DFT results

With optPBE-vdW, we obtain for the neutral Cu interstitial in ordered Sn<sub>0.25</sub>Si<sub>0.75</sub> in Cm (40-atom supercell) a computed E<sub>LUMO</sub> − E<sub>HOMO</sub> of 0.000 eV.
With HSE, we obtain for the (100) AlSiP<sub>3</sub> surface in Pnma (film thickness 8.8 Å) (remark: doubtful: the cells may differ in a second way, such as a distortion that only some of them made, so their differences needn't come from the stated change) an electron affinity of 4.1 eV.
With HSE, we obtain for a Sc atom occupying a Gd lattice site in CuGdO<sub>2</sub> in P6<sub>3</sub>/mmc (1 out of 8) a computed largest gap near E<sub>F</sub> of 3.713 eV, a computed E<sub>LUMO</sub> − E<sub>HOMO</sub> of 3.713 eV, a net spin magnetisation per cell of 49 Bohr magnetons and a max. atomic spin moment m<sub>s</sub> of 6.926 Bohr magnetons.
Calculations on InHgPSe in R3m with r²SCAN (remark: doubtful: the gap is so narrow that the bands may be inverted) yield a hole effective mass (harmonic mean over directions) of 0.082 m_e.
With GGA-PBEsol, we obtain for the (10-10) Zn<sub>3</sub>PtSc<sub>3</sub>Si<sub>2</sub> surface in P-62m (film thickness 11.3 Å) a surface energy σ of 1.7 J m-2.
With GAM, we obtain for O substituting for N in SrNiSiN in P4/nmm (1 in 8) (remark: doubtful: it includes the strain energy of another functional's geometry) a substitutional energy of -3.2 eV.
With LAK, we obtain for C15 ScAl2 in Fd-3m a D(E) averaged from about 0.4 eV below to about 0.4 eV above E<sub>F</sub> of 0.473 states/eV per atom.
Calculations on the (10-10) Al<sub>3</sub>AuRh<sub>2</sub>Zr<sub>3</sub> surface in P-62m (film thickness 18.8 Å) with HSE yield a D(E) averaged from about 0.2 eV below to about 0.2 eV above E<sub>F</sub> of 0.345 states/eV per atom.